DFT results

We ran DFT (LDA) on K2RbBiF6 (R3) (+2% biaxial strain in the (11-20) plane) and found that its atomic volume is 20 Å3/atom. When Cu2CdSiS2Se2 (Fmm2) (at 0.5 GPa) is calculated with DFT (LDA), the atomic volume is 20 Å3/atom.